La3 N1 Zn1 (R-3c) / SevenNet-l3i5 (machine-learned potential) / formation energy: -0.7 eV per atom
Li4CuCl5 (R3m) / PBEsol / formation energy: -1.6 eV per atom
Br3 Cu1 Fr4 (Cmmm) / MS1 / formation energy: -1.3 eV per atom
Rb1 Sc1 Te2 (R-3m) / HSE06 / formation energy: -1.4 eV per atom
Bi1 In1 Pd2 Sb1 (C2/m) / HSE06 / formation energy: -0.5 eV per atom
Co1 Fe2 Ni4 (I4/mmm) / BEEF-vdW (remark: doubtful: it includes the strain energy of another functional's geometry) / formation energy: 0.0 eV per atom
As2 Au1 Ba2 Cu1 (C2/m) / r2SCAN / formation energy: -1.0 eV per atom
As1 Ba1 O6 Sb1 (P312) / r2SCAN+rVV10 (remark: doubtful: it includes the strain energy of another functional's geometry) / formation energy: -2.0 eV per atom
Al1 Ga2 Mn3 (Cmmm) / r2SCAN / formation energy: -0.3 eV per atom
HfTa3C2 (P-3m1) / LDA (remark: doubtful: it includes the strain energy of another functional's geometry) / formation energy: -0.6 eV per atom
Cr2 Pd1 V1 (Ama2) / r2SCAN (remark: doubtful) / formation energy: 0.1 eV per atom
ordered Zr0.5Ti0.5Pt5 (C2/m) / PET-OMat-S (machine-learned potential) / formation energy: -0.7 eV per atom